First-principles data

formula; space group; functional; elastic shear modulus [GPa]; modulus of elasticity [GPa]
Ti3Co2Zn3; R-3m; r2SCAN; 62; 161
Ir2HfSi; Pnma; r2SCAN; 92; 246
Pd3Sn2Sb; Cmcm; r2SCAN+rVV10; 32; 87
Zr3Bi; I-4; r2SCAN; 44; 115
CoZn4; P213; r2SCAN; 40; 106
V3C; C2221; r2SCAN; 99; 259
Y3Co2Ge7; Cmmm; r2SCAN; 51; 132
CaV4O6; C2/c; r2SCAN+U; 96; 244
InTa3O9; P21/m; r2SCAN; 61; 157
NaInP2Se6; P-31c; r2SCAN; 12; 28
Hf7N8; P-1; r2SCAN; 170; 415
In3CrF6; R-3; r2SCAN; 9; 23
Sr3SiO5; I4/mcm; r2SCAN; 56.8; 142
Ba2Lu2O5; Ima2; r2SCAN; 47; 122
Pd8InBi2; Immm; r2SCAN; 38; 103
ThHf2Fe9; R-3m; r2SCAN; 81; 204